Simulation summary

Y<sub>2</sub>SnC(11-20) slab (P6<sub>3</sub>/mmc, hexagonal), film 3.6 angstroms in thickness by DFT-PBEsol => surface formation energy 1.05 J/m^2
Zr2TaS6, neutral Zr vacancy in a sheet, 27-atom cell by DFT-PBEsol => WF 6.34 eV
Sn2Se3 (R-3m), sheet, 2 layers by HSE06+D3(BJ) => computed energy band gap 0.00 eV
WFe<sub>4</sub>Zn (F-43m, cubic), Mn on the Fe site (Mn<sub>Fe</sub>), 1-in-16 replacement by vdW-DF => density of electronic states g(E) within roughly 0.4 eV on either side of the Fermi level 0.862 states/eV per atom, spin polarisation of the electronic states near the Fermi level -2.80 %, total spin magnetic moment of the cell 24.6 μ_B, maximum local spin moment 1.789 μ_B
Sc<sub>2</sub>Ag<sub>2</sub>SnS<sub>6</sub>(010) slab (C2/m, monoclinic), film 5.6 angstroms in thickness by HSEsol => computed energy band gap 1.85 eV
Zr<sub>2</sub>NiSi<sub>3</sub> (Fmmm, orthorhombic), neutral Ni-on-Si antisite defect (Ni<sub>Si</sub>) (site 2 of 2), 24-atom supercell by DFT-PBEsol => density of electronic states g(E) within roughly 0.4 eV on either side of the Fermi level 0.438 states/eV per atom
SnGe<sub>4</sub>Si<sub>9</sub> (R3m, rhombohedral), neutral Si-on-Ge antisite defect (Si<sub>Ge</sub>) (next to 1 Si and 3 Sn), supercell size: 42 atoms, reference: pure elements by DFT-r2SCAN => defect formation enthalpy ΔH<sub>f</sub> 0.03 eV
Ga<sub>3</sub>Al<sub>5</sub>P<sub>2</sub>As<sub>6</sub> (R3m, rhombohedral), In on the Al site (In<sub>Al</sub>) (site 4 of 5), 1-in-15 replacement by r²SCAN+D3(BJ) => substitutional energy 0.64 eV